AuRuSn4 (P4/mmm) was studied in PBEsol (remark: without LO-TO splitting), where its highest optical phonon frequency at Γ equals 183 cm⁻¹.
Within PBEsol, V2TiSiC4 (P3m1) (+2.25% uniaxial strain along [0001], other dimensions held) (remark: without LO-TO splitting) is found to have a highest optical phonon frequency at Γ of 718 cm⁻¹.